Simulation summary

Compound & Space group & System & lab value & Method & Remark & Result \\
\hline
TiRhCuSn & F$\bar{4}$3m & (110) slab, 6.6 Å thick film & - & r2SCAN meta-GGA & - & work function 4.5 eV \\
Hf$_2$Ga$_2$Al & Fdd2 & (100) slab, 9.3 Å thick film & - & PET-OMAD-S (machine-learned potential) & - & surface energy 1.7 J/m2 \\
NaLa$_2$C$_3$O$_9$F & P$\bar{6}$m2 & P incorporated on the O sublattice (3-fold site), site fraction 1/27 & - & HSE06 hybrid DFT & - & calculated widest gap near the Fermi level 2.077 eV; calculated gap between filled and empty levels 1.991 eV; net spin moment of the cell 1 μB; largest spin moment on one atom 0.238 μB \\
NaBeP & P6$_3$/mmc & (11$\bar{2}$0) slab, 7.3 Å thick film & - & SOGGA & - & calculated band gap 1.8 eV \\
Sr$_4$BiBr$_5$ & C2/m & neutral H in an interstitial position, 30-site supercell & - & r2SCAN+D4 & - & calculated widest gap near the Fermi level 1.704 eV; calculated gap between filled and empty levels 0.000 eV \\
ordered HgS$_{0.6}$Se$_{0.4}$ & C2 & (100) slab, 9.5 Å thick film & - & HSE06 hybrid DFT & - & calculated smallest direct gap 2.055 eV \\
KScTi2O6 & C2/c & (001) surface, 8.8 Å film & - & r2SCAN meta-GGA & - & ionization energy 6.1 eV \\
ordered Hg$_{0.8}$Zn$_{0.2}$Se$_{0.4}$Te$_{0.6}$ & Imm2 & (100) slab, 4.4 Å thick film & - & PBEsol+D3 & - & ionization energy 5.1 eV \\
YHfCoAs2 & P63mc & neutral As-on-Co antisite, 30-atom cell & - & r2SCAN meta-GGA & doubtful: the moment doesn't fit the electron count, so bands are partly filled on this k-mesh & calculated gap between filled and empty levels 0.000 eV \\
TaNbVN$_3$ & P3m1 & - & - & WC & - & formation energy -1.3 eV/atom \\
CoSiGe & F$\bar{4}$3m & - & - & DFT (PBEsol) & - & bulk modulus 154 GPa \\
Ba2CN2BrI & Cm & - & - & HSEsol & - & calculated widest gap near the Fermi level 4.797 eV; calculated gap between filled and empty levels 4.797 eV \\
rocksalt zinc oxide & Fm$\bar{3}$m & Y incorporated on the Zn sublattice, dopant: Y, 3.7% & undoped ZnO (P63mc): band gap = 3.2 eV (300 K) & mBEEF & - & calculated widest gap near the Fermi level 1.604 eV; calculated gap between filled and empty levels 0.000 eV \\
Pb2CdSnTe4 & P4/mmm & - & - & DFT-LDA & doubtful & density of states within about 0.4 eV of the Fermi level 0.220 states/eV per atom \\
ordered NbAs$_{0.5}$P$_{0.5}$ & Cm & - & - & rev-vdW-DF2 & - & calculated gap between filled and empty levels 0.000 eV \\
NiBi$_2$O$_6$ & Pnnm & neutral O vacancy defect (site 1 of 2), 36-atom supercell, referenced to the pure elements & - & HSE06 hybrid DFT & doubtful: it includes the strain energy of another functional's geometry & formation energy 0.1 eV \\